Crystal; Symmetry; Functional; Result; measured
RbKPd intermetallic; F-43m, no. 216; DFT-r2SCAN; "calculated density 3.08 g cm⁻³; signed distance to the hull of all other phases (positive above) 129 meV per atom; atomisation energy per atom 1.79 eV per atom"; -
LiThNSe; P4/nmm; r2SCANh; "theoretical smallest direct band-gap energy Eg,dir 3.29 eV; theoretical electronic band gap Eg with SOC included 3.12 eV; calculated density 7.30 g cm⁻³; signed distance to the hull of all other phases (positive above) -4 meV per atom"; -
GeSe3SrTh2; Cc, no. 9; r2SCAN+rVV10; average volume per atom 26.0 Å^3/atom; -
matlockite-type ClLaO; -; r2SCAN+rVV10; "calculated density 5.45 g cm⁻³; signed distance to the hull of all other phases (positive above) -224 meV per atom; atomisation energy per atom 6.38 eV per atom"; density 5.41 g/cm³ (PbFCl type, X-ray density from lattice constants, X-ray diffraction)